Computed values

a freestanding Hf0.5Zr0.5O2 membrane with (011) faces and 8 cation layers, derived from the polar oIII polymorph (Pca2_1) (polar axis c, Hf and Zr in alternate planes, with 1 NH3 taken up on each face per 37 Å² cell) was studied in r²SCAN+rVV10 (remark: not checked against measurements; it may have no barrier to the lower form; only metastable), where its average bond length in cation layer 7 from the positive polar surface equals 2.128 Å and its average bond length in cation layer 8 from the positive polar surface equals 2.107 Å. Within r²SCAN+rVV10, a freestanding HfO2 membrane with (011) faces and 8 cation layers, derived from the polar oIII polymorph (Pca2_1) (polar axis c, with 2 × (F⁻ added on the positive face and O replaced by F on the negative face) per 37 Å² cell) (remark: not checked against measurements; it may have no barrier to the lower form; only metastable) is found to have an average bond length in cation layer 7 from the positive polar surface of 2.119 Å and an average bond length in cation layer 8 from the positive polar surface of 2.036 Å.